First-principles data

| crystal | space group | system | theory | a [angstrom] | c-axis lattice parameter [angstrom] | average distance from the dopant site to its 4 nearest neighbors [angstrom] | lattice volume change on a per-atom basis [%] |
|---|---|---|---|---|---|---|---|
| InGa₂Al₄N₇ | R3m | sulfur dopant on a nitrogen site (site 5 of 7), 1 out of 21 | r²SCAN | 3.187 | 55.89 | 2.353 | 2.784 |